Simulation summary

| Compound | Space group | Theory | Result |
|---|---|---|---|
| Hf2Ir | P4/mmm | LDA+SOC | N(E) within ~0.2 eV of E_F 0.856 states/eV per atom |
| tetragonal magnesium indium zirconium nitride (MgIn2ZrN4) | No. 121 | r2SCAN+D3(BJ)-ATM | static ε_r 11.1 |